Formula & Symmetry & Case & Method & Result & experiment \\
\hline
LiAlSnS$_{4}$ & I-4, No. 82 & - & rev-vdW-DF2 & ρ$_{calc}$ 2.93 g/cm3; energy relative to the most stable decomposition products 46 meV atom⁻¹ & - \\
Y$_{10}$Sn$_{3}$Te$_{3}$ & P-62m, No. 189 & - & r2SCAN+rVV10, harmonic & lowest wavenumber of the cell-doubling phonons calculated with r2SCAN (negative if imaginary) 44 cm⁻¹; highest Γ-point phonon frequency without LO-TO splitting (r2SCAN) 211 cm⁻¹; lowest zone-center optical phonon frequency from r2SCAN (imaginary modes shown as negative) 72 cm⁻¹; mean vibrational frequency from the r²SCAN functional 123 cm⁻¹; zero-point energy E$_{ZP}$ from r2SCAN phonons 22.9 meV atom⁻¹; ω$_{upper}$/ω$_{lower}$ of the lowest phonon gap (r2SCAN, 1 if none) 1 & - \\
Fe3Co4Ga & P4/mmm & - & r2SCAN meta-GGA & ρ$_{calc}$ 8.59 g/cm3; energy relative to the most stable decomposition products 0 meV atom⁻¹; cohesive energy 4.70 eV/atom; DOS at E$_{F}$ 0.17 per eV per atom & - \\
Ca$_{3}$Zn & Cmcm, No. 63 & - & DFT (PBEsol) & ρ$_{calc}$ 2.35 g/cm3; energy relative to the most stable decomposition products 11 meV atom⁻¹; DOS at E$_{F}$ 1.14 per eV per atom & density = 2.2 g/cm³ (Re3B type, X-ray density, X-ray diffraction) \\
Ti$_{2}$AlGe$_{3}$ & Amm2, No. 38 & - & anisotropic Eliashberg theory in r2SCAN & r2SCAN superconducting critical temperature from the anisotropic Eliashberg equations with any spin–orbit coupling (SOC) correction applied 0.0 K & - \\
ordered SrSe$_{0.25}$S$_{0.75}$ & C2/m, No. 12 & - & AMSET without the carriers' screening of phonons (r2SCAN's bands fitted to HSE06's, with spin-orbit coupling) & POP share of the total electron scattering rate at 300 K (pure crystal) 99 %; n-type power factor anisotropy at 300 K (AMSET, best-axis peak over worst-axis value at the same doping) 1.0; maximum n-type power factor along the best axis at 300 K (AMSET) 4.6 μW/(cm K²); electrical conductivity σ calculated with AMSET for 10¹⁹ cm⁻³ electron doping at 300 K 43 S/cm; electron mobility at n = 10¹⁹ cm⁻³ and 300 K (AMSET) 27 cm² V⁻¹ s⁻¹ & - \\
chalcopyrite copper gallium telluride & - & - & DD-RSH-CAM with spin-orbit coupling & computed bandgap energy 1.5 eV & band gap = 1.24 eV (chalcopyrite, direct) \\
CeMo$_{2}$Si$_{2}$C & P4/mmm, No. 123 & (001) surface plane & r2SCAN meta-GGA & γ$_{surf}$ 1.7 J m-2 & - \\